Computed values

| Crystal | System | Theory | Shortest nonbonded distance from adsorbate H to surface Cl [Å] |
|---|---|---|---|
| pyridine adsorbed on α-cristobalite SiO2(101) with 4.9 Cl per nm² | coverage 0.61 per nm², intact | r2SCAN+rVV10 | 2.81 |